Calculated properties

Crystal  Symmetry  Case  Method  Strain energy per atom [meV atom⁻¹]  Average in-plane stress (σ_xx + σ_yy)/2 (tensile > 0) [GPa]
GaLi₃K₂O₄  P2₁/c, #14  +1.6% biaxial strain parallel to (001)  PET-OMat-S+D3(BJ) (machine-learned potential)  2.227  1.768